First-principles data

Task: estimate the HSE06 (partly with r2SCAN force constants) + T-matrix and Boltzmann transport result for an O interstitial defect in zinc blende aluminium arsenide (F-43m, cubic) (charge -2, no free-carrier scattering) (remark: the same calculation in r2SCAN missed its lab check on dopants that give free carriers; the defect's scattering is probably a little low).
Answer: lattice heat conductivity for 1 × 10¹⁷ defects per cubic centimetre at 300 K 99.7 W/(m K), 300 K lattice thermal conductivity at a defect density of 1E18 cm-3 96.1 W/(m K), lattice thermal conductivity at 300 K for a defect concentration of 1 × 10¹⁹ cm⁻³ 74.3 W/(m K), phononic thermal conductivity at 300 K with 1 × 10²⁰ defects per cubic centimeter 33.9 W/(m K) and phonon thermal conductivity at 300 K and a defect density of 1 × 10²¹ cm⁻³ 11.9 W/(m K)

Task: estimate the PBEsol (partly with r2SCAN force constants) + T-matrix and Boltzmann transport result for a Fe interstitial defect in wurtzite aluminium nitride (neutral, 2 unpaired electrons, 1e20 defects/cm³, averaged over directions) (remark: the same calculation in r2SCAN missed its lab check; leaves out scattering by the defect's spin or reorientation).
Answer: lattice thermal conductivity at 300 K with defect scattering from force-constant changes only (defect mass neglected) 156 W/(m K)

Task: estimate the r2SCAN + T-matrix and Boltzmann transport result for a vacancy on P's site in zinc blende gallium(III) phosphide (charge +3, no free-carrier scattering) (remark: this method missed its lab check on dopants that give free carriers; the defect's scattering is probably a little low; a lower structure may have been missed; this charge state may not be the stable one).
Answer: lattice heat conductivity for 1 × 10¹⁷ defects per cubic centimetre at 300 K 103 W/(m K), 300 K lattice thermal conductivity at a defect density of 1E18 cm-3 94.4 W/(m K), lattice thermal conductivity at 300 K for a defect concentration of 1 × 10¹⁹ cm⁻³ 61.9 W/(m K), phononic thermal conductivity at 300 K with 1 × 10²⁰ defects per cubic centimeter 27.5 W/(m K) and phonon thermal conductivity at 300 K and a defect density of 1 × 10²¹ cm⁻³ 9.74 W/(m K)

Task: estimate the PBEsol (partly with r2SCAN force constants) + T-matrix and Boltzmann transport result for Ta on Ge's site in diamond-cubic Ge (Fd-3m) (charge -1, 2 unpaired electrons, no free-carrier scattering, 1e20 defects/cm³) (remark: the same calculation in r2SCAN missed its lab check on dopants that give free carriers; leaves out scattering by the defect's spin or reorientation; from a small supercell, whose images affect the defect strongly; the host's gap nearly or wholly closes in this functional; sensitive to a small gap between the defect's levels).
Answer: κ_L (300 K, defect mass perturbation only) 35.6 W/(m K) and κ_L (300 K, defect IFC perturbation only) 29.1 W/(m K)

Q: What does r2SCAN + T-matrix and Boltzmann transport give for Y replacing C in 4H-carborundum (P6_3mc, hexagonal) (4H polytype, quasi-cubic (k) C site, charge +2, 1 unpaired electron, Y relaxed off the site, no free-carrier scattering, 1e20 defects/cm³) (remark: this method missed its lab check on dopants that give free carriers; the defect's scattering is probably a little low; leaves out scattering by the defect's spin or reorientation)?
A: The lattice thermal conductivity perpendicular to the c axis at 300 K is 113 W/(m K) and the lattice thermal conductivity along the c axis at 300 K is 109 W/(m K).

Task: estimate the PBEsol (partly with r2SCAN force constants) + T-matrix and Boltzmann transport result for Si on Ge's site in rutile GeO2 (P42/mnm) (neutral, 1e20 defects/cm³) (remark: the same calculation in r2SCAN missed its lab check).
Answer: lattice thermal conductivity perpendicular to the c axis at 300 K 34.8 W/(m K) and lattice thermal conductivity along the c axis at 300 K 54.9 W/(m K)

Q: What does HSE06 (partly with r2SCAN force constants) + T-matrix and Boltzmann transport give for a Cu interstitial defect in zinc blende indium(III) arsenide (F-43m, cubic) (charge +1, no free-carrier scattering) (remark: the same calculation in r2SCAN missed its lab check on dopants that give free carriers; the defect's scattering is probably a little low; rough, as an atom is too loosely held to be harmonic)?
A: The lattice heat conductivity for 1 × 10¹⁷ defects per cubic centimetre at 300 K is 27.2 W/(m K), the 300 K lattice thermal conductivity at a defect density of 1E18 cm-3 is 27.0 W/(m K), the lattice thermal conductivity at 300 K for a defect concentration of 1 × 10¹⁹ cm⁻³ is 25.0 W/(m K), the phononic thermal conductivity at 300 K with 1 × 10²⁰ defects per cubic centimeter is 16.9 W/(m K) and the phonon thermal conductivity at 300 K and a defect density of 1 × 10²¹ cm⁻³ is 7.14 W/(m K).

Task: estimate the HSE06 (partly with r2SCAN force constants) + T-matrix and Boltzmann transport result for an As interstitial defect in boron nitride (F-43m, cubic) (charge -1, no free-carrier scattering, 1e20 defects/cm³) (remark: the same calculation in r2SCAN missed its lab check on dopants that give free carriers; the defect's scattering is probably a little low; from a small supercell, whose images affect the defect strongly).
Answer: phonon thermal conductivity k_ph at 300 K for a Casimir length of 20 nm 48.8 W/(m K), phonon thermal conductivity k_ph at 300 K for a Casimir length of 100 nm 99.8 W/(m K) and phonon thermal conductivity k_ph at 300 K for a Casimir length of 1000 nm 158 W/(m K)

Q: What does r2SCAN + T-matrix and Boltzmann transport give for Ti replacing Ga in wurtzite gallium(III) nitride (charge +1, no free-carrier scattering, 1e20 defects/cm³, averaged over directions) (remark: this method missed its lab check on dopants that give free carriers; the defect's scattering is probably a little low)?
A: The κ_L (300 K, defect IFC perturbation only) is 198 W/(m K).

Task: estimate the r2SCAN + T-matrix and Boltzmann transport result for Ga replacing Mg in magnesia (Fm-3m, cubic) (charge +1, no free-carrier scattering, 1e20 defects/cm³) (remark: this method missed its lab check on dopants that give free carriers; the defect's scattering is probably a little low).
Answer: phonon thermal conductivity k_ph at 300 K for a Casimir length of 20 nm 17.5 W/(m K), phonon thermal conductivity k_ph at 300 K for a Casimir length of 100 nm 27.3 W/(m K) and phonon thermal conductivity k_ph at 300 K for a Casimir length of 1000 nm 36.2 W/(m K)

Task: estimate the PBEsol (partly with r2SCAN force constants) + T-matrix and Boltzmann transport result for Mn on C's site in C (Fd-3m) (charge -1, no free-carrier scattering, 1e20 defects/cm³) (remark: the same calculation in r2SCAN missed its lab check on dopants that give free carriers; from a small supercell, whose images affect the defect strongly).
Answer: phonon thermal conductivity k_ph at 300 K for a Casimir length of 20 nm 63.6 W/(m K), phonon thermal conductivity k_ph at 300 K for a Casimir length of 100 nm 168 W/(m K) and phonon thermal conductivity k_ph at 300 K for a Casimir length of 1000 nm 321 W/(m K)

Q: What does r2SCAN + T-matrix and Boltzmann transport give for Be replacing Si in beta-trisilicon tetranitride (charge -2, no free-carrier scattering, averaged over directions) (remark: this method missed its lab check on dopants that give free carriers; the defect's scattering is probably a little low; the change in the bonds probably reaches beyond the atoms calculated; this method makes the pure crystal's conductivity far too high)?
A: The lattice heat conductivity for 1 × 10¹⁷ defects per cubic centimetre at 300 K is 205 W/(m K), the 300 K lattice thermal conductivity at a defect density of 1E18 cm-3 is 204 W/(m K), the lattice thermal conductivity at 300 K for a defect concentration of 1 × 10¹⁹ cm⁻³ is 198 W/(m K), the phononic thermal conductivity at 300 K with 1 × 10²⁰ defects per cubic centimeter is 161 W/(m K) and the phonon thermal conductivity at 300 K and a defect density of 1 × 10²¹ cm⁻³ is 84.8 W/(m K).